DFT results

formula	symmetry	case	method	electronic density of states near the Fermi level (within about 0.4 eV) [states/eV per atom]
AgSeO₃	-	sheet	HISS	0.232
Ga6Al2N5P3	Cm	Si substituting for P (site 3 of 3), 1 in 6	HSE	0.045